Simulation summary

At the r2SCAN+rVV10 level, the reaction O-H* + Al(OMe)3 → O-Al(OMe)2* + MeOH (first ligand exchange) on hydroxylated α-Al₂O₃(0001) slab carrying 15.3 bridging OH groups per square nanometre (1.37 nm² cell) shows a H-O distance at the transition state (a bond that the reaction forms) of 1.66 Å, a Al-O distance at the transition state (a bond that the reaction forms) of 1.80 Å, a O-H distance at the transition state (a bond that the reaction breaks) of 1.00 Å, a Al-O distance at the transition state (a bond that the reaction breaks) of 1.75 Å and a lower bound on the transition state's imaginary frequency of 929 cm-1.